First-principles data

Within LDA, Pd (palladium) in Fm$\bar{3}$m is found to have a bulk modulus of 227 GPa. Experiment gives it a bulk modulus of 180.8 GPa (fcc). Mo$_2$Al in I4/mmm (in the unit cell of Cr$_2$Al) was studied in rVV10, where its density of states within about 0.2 eV of the Fermi level equals 0.979 states/eV per atom and its mean Fermi velocity equals 3.176 10⁵ m/s. ordered Hf$_{0.5}$Ti$_{0.5}$O$_2$ in Pmmn (under an applied pressure of 4 GPa) was studied in optB88-vdW, where its electron effective mass equals 0.96 electron masses. ordered Zr$_{0.5}$Ti$_{4.5}$Ge$_3$ in Amm2 was studied in GGA-PBEsol, where its density of states within about 0.4 eV of the Fermi level equals 0.718 states/eV per atom.